HISS run on near-interfacial V_Si center in a Si4O5N2-on-Si(001) stack, in Si, d = 5.0 Å from interface 2, site CN = 4 (Si), EF − EV(Si) = 0, referenced to Si (remark: one site in one model; not checked against measurements) finished: formation energy (charge +2) = 3.21 eV, formation energy (charge +1) = 3.16 eV
rev-vdW-DF2 run on star-C4 adsorbed on Si-terminated IrSi(011) (axes b < a < c), star-C4: three bare carbon atoms around a fourth (remark: this method missed its lab check) finished: formation energy (against CH4(g) and H2(g)) = 8.77 eV
rev-vdW-DF2 run on CH2C(O)CHNCHO adsorbed on Cu(111) (remark: this method missed its lab check) finished: formation energy (against CH4(g), H2O(g), NH3(g) and H2(g)) = 6.10 eV
HISS run on F on O's site in amorphous In-Ga-Zn oxide (In:Ga:Zn = 2:3:1), at an O site originally bonded to Ga at 1.87 Å, In at 2.12 Å, In at 2.14 Å, Fermi level at the conduction band minimum, against ½F2 and ½O2 (remark: a learned potential made the glass; not checked against measurements; one site in one model) finished: formation energy (charge +1) = -0.80 eV
RPBE//rev-vdW-DF2 run on NH2 adsorbed on Mo(110) precovered with 10.7 F per nm², 1.12 nm² cell (remark: the same calculation in rev-vdW-DF2 missed its lab check on clean surfaces; the layer has a lower arrangement that the search missed) finished: formation energy (against NH3(g) and H2(g)) = -0.56 eV, change in adsorption energy from the clean surface (positive if weaker) = 0.18 eV
RPBE//rev-vdW-DF2 run on chain-C6 adsorbed on Ir(211), chain-C6: a chain of bare carbon atoms (remark: the same calculation in rev-vdW-DF2 missed its lab check) finished: formation energy (against CH4(g) and H2(g)) = 11.40 eV
optB88-vdW//rev-vdW-DF2 run on SiF2CH3 adsorbed on Si-terminated MnP-type RhSi(011) (axes b < a < c) (remark: the same calculation in rev-vdW-DF2 missed its lab check) finished: formation energy (against CH4(g), SiH4(g), HF(g) and H2(g)) = -3.39 eV
HISS run on water interstitial (H2O or 2 OH) in a-InGaZnO4 (quench rate 3 K ps⁻¹), at a site beside a void where it rests at charge 0 as two hydroxyls, with O bonded to Zn at 2.17 Å, In at 2.21 Å, Ga at 2.31 Å, and O bonded to Ga at 1.99 Å, In at 2.15 Å, Fermi level at the conduction band minimum, against water vapour (remark: a learned potential made the glass; not checked against measurements, and a related check on crystals missed; without dispersion; one site in one model) finished: formation energy (charge 0) = -1.01 eV
rev-vdW-DF2 run on SiCl2N(CH3)2 on (131)-oriented C54 TiSi2 with a mixed Si/Ti terminating layer (crystal axes chosen so that a < b < c) (remark: this method missed its lab check; some starts fell apart, so it may be short-lived) finished: formation energy (against CH4(g), NH3(g), SiH4(g), HCl(g) and H2(g)) = -2.47 eV
r²SCAN+rVV10//rev-vdW-DF2 run on SiHOC(CF3)(CHC(CF3)(O)) adsorbate on Rh(211) (remark: the same calculation in rev-vdW-DF2 missed its lab check; some starts fell apart, so it may be short-lived; the slab's lower magnetic state isn't used) finished: formation energy (against H2O(g), CH4(g), SiH4(g), HF(g) and H2(g)) = 5.95 eV
optB88-vdW//rev-vdW-DF2 run on Al(Me-amd)I adsorbed on Al/Ni-terminated NiAl(110), Me-amd: N,N'-dimethylacetamidinate (remark: the same calculation in rev-vdW-DF2 missed its lab check) finished: formation energy (against Al(s), CH4(g), NH3(g), HI(g) and H2(g)) = 0.37 eV
r²SCAN+rVV10//rev-vdW-DF2 run on CH3N(CH3)CH2C(CH2)O adsorbed on Ni-terminated δ-Ni2Si(100) (axes b < a < c) (remark: the same calculation in rev-vdW-DF2 missed its lab check) finished: formation energy (against CH4(g), H2O(g), NH3(g) and H2(g)) = 3.92 eV